At the HSE06-D3(BJ)//r2SCAN+rVV10 level, the reaction AsH2C(CH3)3(g) → AsHC(CH3)3* + H* (dissociative adsorption) at the two atoms of one dimer (bare Si and bare Si) on otherwise H-passivated Si(001)-2×1 surface (cell cross-section 2.36 nm² parallel to the surface) (remark: not checked against measurements) shows an E_ads of the unreacted molecule (negative = bound) of -1.51 eV and a reaction energy relative to the separated reactants of -2.88 eV.
According to HSE06-D3(BJ)//r2SCAN+rVV10 with a ωB97M-V cluster correction, the etch step (*Ge)2(*GeH)GeH + CF2(g) → (*Ge)2GeH-CF2-*GeH (CF2 inserting into the Ge-Ge dimer bond) on hydrogen-passivated Ge(100)-2×1 surface with one hydrogen atom on each dimer atom (computational cell spanning 1.28 nm² in the surface plane) (remark: not checked against measurements) has an adsorption energy ΔE_ads of the unreacted species (more negative = more strongly bound) of -0.16 eV and a reaction energy from separated reactants to product of -1.94 eV.
At the HSE06-D3(BJ)//r2SCAN+rVV10 with a ωB97M-V cluster correction level, the reaction O-MoCl4* + SiH4 → O-MoHCl3* + SiH3Cl (ligand swap with a co-reactant; following O-H* + MoCl5 → O-MoCl4* + HCl; the grafted Mo is bonded to one O of the surface) on silanol-terminated SiO2(101) in the α-cristobalite structure, α_OH = 4.9 OH/nm² (single silanols only) (cell cross-section 1.63 nm² parallel to the surface) (remark: not checked against measurements) shows an E_ads of the unreacted molecule (negative = bound) of -0.18 eV, a reaction energy from separated reactants to separated products of -0.14 eV, a product-complex energy relative to the separated reactants (products adsorbed, not yet desorbed) of -0.59 eV and an E_des (product) of 0.45 eV.
At the r2SCAN+rVV10 level, the reaction AsH2C(CH3)3(g) + CH3* → AsHC(CH3)3* + CH4(g) (exchange with a surface group; the molecule's H atom bonds to the surface group's C atom, and the rest of the molecule stays on the surface) at a surface In atom on otherwise bare InP(001)(2×4) mixed-dimer surface (adjacent P-H group, surface supercell of 2.77 nm²) (remark: not checked against measurements) shows an E_ads of the unreacted molecule (negative = bound) of -0.88 eV, a reaction energy from separated reactants to separated products of -1.27 eV, a product-complex energy relative to the separated reactants (products adsorbed, not yet desorbed) of -1.41 eV and an E_des (product) of 0.14 eV.